Computed values

formula & case & theory & remark & mean H-N ICOHP (added H bonded to 1 N) [eV] & mean H-N bond order ICOBI (added H bonded to 1 N) \\
\hline
AlN(0001) with F at three quarters of a monolayer relative to top Al, after HF adsorption of 6.0 per nm² & surface area of 1.00 nm² per cell & r2SCAN+rVV10 & a rebuilt layer, which a real surface needn't reach; from a provisional projection; the polar slab has an unscreened field & -8.99 & 0.84 \\
HCl-dosed β-Si$_{3}$N$_{4}$(10-10) with 4.5 nm⁻² NH$_{2}$ and 4.5 nm⁻² NH, at HCl coverage 3.0 nm⁻² & surface area of 1.32 nm² per cell & r2SCAN+rVV10 & from a provisional projection & -8.38 & 0.78 \\